Calculated properties

With r2SCAN, we obtain for Ti8MoSb2 [Immm] a mean Ti Bader volume of 13.7 Å^3, a mean Mo Bader volume of 26.9 Å^3 and a mean Sb Bader volume of 30.3 Å^3.
Calculations on the bismuth chromium bromide BiCrBr₆ [No. 5] with r²SCAN+U+rVV10 yield a conduction-band effective mass of 2.30 mₑ.
Calculations on the Sr-Zn-In compound Sr₂ZnIn [No. 225] with r2SCAN yield an elastic modulus c11 of 42.7 GPa, an elastic modulus c12 of 23.3 GPa and an elastic modulus c44 of 27.4 GPa.
Calculations on the bismuth arsenide Bi₄As₃ [No. 166] with r²SCAN+rVV10 yield an electronic DOS at the Fermi energy of 0.48 per eV per atom.
With r2SCAN, we obtain for the lithium scandium titanium sulfide Li₃Sc₃TiS₈ [No. 166] an energy separation ΔE to the next valence band of 0.00 eV.
Calculations on double perovskite LiBa₂ReO₆ with r2SCAN yield a K/G of 1.93, a longitudinal wave velocity of 4.78 km/s, a transverse elastic wave velocity vt of 2.64 km/s, a Debye sound velocity vD of 2.95 km/s, a Debye temperature TD of 369 K and a κ_min of 0.99 W/m·K.
With r2SCAN, we obtain for Zr₂GeSiS₂ [No. 115] an elastic modulus c11 of 257 GPa, an elastic modulus c12 of 70.2 GPa, an elastic modulus c13 of 77.1 GPa, an elastic modulus c33 of 219 GPa, an elastic modulus c44 of 85.2 GPa and an elastic modulus c66 of 116 GPa.
With r²SCAN+U, we obtain for andremeyerite BaFe₂Si₂O₇ an energy above the convex hull of 0.0 meV/atom and a crystallographic density Dx of 4.28 g cm⁻³. As measured, BaFe2Si2O7 (P21/c) has a density of 4.15 g/cm³ (andremeyerite, single crystal, natural crystal, minor Mn and Mg).
With r2SCAN, we obtain for LaY2Ni9 [R-3m] a principal EFG component Vzz at the La site of 10.7 ×10²¹ V/m², an EFG asymmetry (La) of 0.00, a magnitude of the La quadrupole coupling constant of 53.3 MHz, a maximum lanthanum nuclear quadrupole resonance (NQR) frequency of 11.4 MHz, a principal EFG component Vzz at the Y site of 1.36 ×10²¹ V/m² and an EFG asymmetry (Y) of 0.00.
With r2SCAN, we obtain for Pd3Cu2Si [Cmmm] a dNN(Pd–Si) of 2.47 angstrom and a dNN(Pd–Cu) of 2.56 angstrom.
With r²SCAN+U, we obtain for the cesium cadmium uranium iodide CsCdUI₆ [No. 149] a calculated Eg (direct) of 1.57 eV and a calculated band gap with SOC of 1.31 eV.
With r²SCAN+U, we obtain for MgMnGe₂O₆ [No. 15] a conduction-band effective mass of 0.38 mₑ.
Calculations on the strontium cobalt niobium oxide Sr₃CoNbO₇ [No. 110] with r²SCAN+U yield a Bader partial charge averaged over Sr sites of 1.61 e, a Bader partial charge averaged over Co sites of 1.67 e, a Bader partial charge averaged over Nb sites of 2.85 e and a Bader partial charge averaged over O sites of -1.33 e.
With r2SCAN, we obtain for VFe6Ge [P4/mmm] a nearest-neighbour Fe–Fe distance of 2.49 angstrom, a dNN(V–Fe) of 2.49 angstrom and a dNN(Fe–Ge) of 2.51 angstrom.
With r2SCAN, we obtain for the thallium beryllium fluoride TlBe₂F₅ [No. 15] a 6s-projected electron count per Tl site in the occupied bands of 1.8, a mean energy of the filled thallium 6s states measured from the valence band edge of -1.47 eV, a 6p-projected electron count per Tl site in the occupied bands of 0.3, a mean energy of the filled thallium 6p states measured from the valence band edge of -2.78 eV, a 2p-projected electron count per F site in the occupied bands of 5.6 and a mean energy of the filled fluorine 2p states measured from the valence band edge of -3.38 eV.
With r2SCAN, we obtain for Y₂Mo₄Si₃C₃ [No. 15] a mean Y Bader volume of 13.7 Å^3, a mean Mo Bader volume of 13.7 Å^3, a mean Si Bader volume of 18.4 Å^3 and a mean C Bader volume of 10.7 Å^3.